compound & case & method & remark & transition level above valence band of 4H-SiC (+2/0) [eV] \\
\hline
Si vacancy with N in place of C beside it near the interface of nitrided SiO2 on the polar faces of 4H-SiC & 3.2 Å into 4H-SiC from interface 1, Si face (0001) of 4H-SiC against nitrided SiO$_{2}$ & HISS & one site in one model; the defect moves or rebonds away from this site; its rebonding leaves an atom further out short of a bond; a broken-symmetry spin state; the same calculation in HSE06 missed its lab check & 0.66 \\
C_i near the Al$_{2}$O$_{3}$/4H-SiC(0001) interface & 2.8 Å into the amorphous Al2O3 from interface 1, the Si face, (0001), of 4H-SiC against Al2O3, bonded to 1 Al + 2 O at charge +2, bonded to 2 Al + 1 H + 1 O at charge -2 & r2SCAN & one site in one model; its rebonding leaves an atom further out short of a bond; the defect moves or rebonds away from this site; its depth differs with its charge; the same calculation in HSE06 missed its lab check & 0.55 \\